Simulation summary

Task: estimate the r²SCAN+rVV10 result for trisilylamine adsorbed on fluorinated wurtzite ZnO(10-10), with 11.9 F per nm² (undissociated, 0.75 molecules/nm²) (remark: the surface is metastable, as it has a lower form; a bond of the surface opens).
Answer: shortest bond length between an N atom of the adsorbate and an Zn atom of the surface 2.09 Å, largest Δr(Si–N) upon adsorption 0.059 Å and largest Δr(Si–H) upon adsorption -0.011 Å

Q: What does r²SCAN+rVV10 give for aniline adsorbed on bare amorphous InGaZnO4 (coverage 0.86 per nm², intact) (remark: one small patch, and a learned potential made the glass)?
A: The shortest bond length between an N atom of the adsorbate and an Zn atom of the surface is 2.08 Å, the shortest H-bond distance r(H···O), adsorbate N-H donor is 2.06 Å, the largest Δr(C–N) upon adsorption is 0.042 Å and the largest Δr(N–H) upon adsorption is 0.023 Å.